We ran r²SCAN+rVV10 on Zr2SnSe6 (zirconium tin selenide) (space group C2/m, no. 12) and found that its crystal density is 5.362 g/cm^3, its ⟨dNN⟩ is 2.672 Å, its cell length a is 16.92 Å, its cell length b is 3.800 Å, its c-axis lattice parameter is 7.694 Å and its β (conventional cell) is 104.1 degrees.
When VMnFeMg intermetallic (space group P4/nmm, no. 129) is calculated with DFT (r2SCAN) (remark: doubtful), the crystal density is 5.131 g/cm^3 and the ⟨dNN⟩ is 2.617 Å.
When Ta6AlGaP (tantalum aluminum gallium phosphide) (space group P-6, no. 174) is calculated with DFT (r2SCAN), the crystal density is 13.48 g/cm^3, the ⟨dNN⟩ is 2.612 Å, the cell length a is 7.216 Å, the c-axis lattice parameter is 3.314 Å and the first-shell ⟨d⟩ at the Ta site is 2.896 Å.
We ran DFT (r2SCAN) on Y2SiO5 (space group Pnma) and found that its crystal density is 3.973 g/cm^3, its ⟨dNN⟩ is 1.823 Å, its cell length a is 8.824 Å, its cell length b is 6.797 Å, its c-axis lattice parameter is 7.969 Å and its first-shell ⟨d⟩ at the Y site is 2.240 Å. Experimentally, Y2SiO5 (C2/c) has a density of 4.54 g/cm³.
When VNi2Si (space group P21/m) is calculated with DFT (r2SCAN), the crystal density is 7.125 g/cm^3, the ⟨dNN⟩ is 2.340 Å, the cell length a is 4.905 Å, the cell length b is 3.726 Å, the c-axis lattice parameter is 5.195 Å and the β (conventional cell) is 105.4 degrees.
When MoSSe (space group Pm, no. 6) is calculated with r²SCAN+D3(BJ), the crystal density is 5.974 g/cm^3, the ⟨dNN⟩ is 2.441 Å, the cell length a is 5.598 Å, the cell length b is 3.234 Å, the c-axis lattice parameter is 12.71 Å and the β (conventional cell) is 90.41 degrees.
We ran DFT (r2SCAN) on FeRhCu2 (space group P4/mmm) and found that its crystal density is 9.526 g/cm^3, its ⟨dNN⟩ is 2.540 Å, its cell length a is 3.592 Å, its c-axis lattice parameter is 3.861 Å and its mean distance between the copper site and the 12 closest atoms is 2.605 Å.
We ran HSE06+D3 on ZrPtS4 (zirconium platinum sulfide) (space group P2/c, no. 13) and found that its crystal density is 5.324 g/cm^3 and its ⟨dNN⟩ is 2.417 Å.
We ran DFT (r2SCAN) on KCd2Hg2As3 (potassium cadmium mercury arsenide) (space group R-3m, no. 166) and found that its crystal density is 6.827 g/cm^3, its ⟨dNN⟩ is 2.777 Å, its cell length a is 4.513 Å, its c-axis lattice parameter is 36.81 Å and its mean distance between the mercury site and the 3 closest atoms is 2.626 Å.
When Mg2Hg3S4Se (space group I-4m2, no. 119) is calculated with DFT (PBEsol), the crystal density is 5.697 g/cm^3, the ⟨dNN⟩ is 2.513 Å, the cell length a is 4.155 Å, the c-axis lattice parameter is 28.96 Å and the mean distance between the mercury site and the 4 closest atoms is 2.550 Å.
When C18H10Cl2O2Te2 (space group P21/c, no. 14) is calculated with HSE06+D3, the crystal density is 2.252 g/cm^3, the ⟨dNN⟩ is 1.284 Å, the cell length a is 4.305 Å, the cell length b is 17.56 Å, the c-axis lattice parameter is 11.40 Å and the β (conventional cell) is 90.77 degrees.
When ThRhAs (thorium rhodium arsenide) (space group P4/nmm, no. 129) is calculated with DFT (r2SCAN), the crystal density is 10.04 g/cm^3 and the ⟨dNN⟩ is 2.692 Å.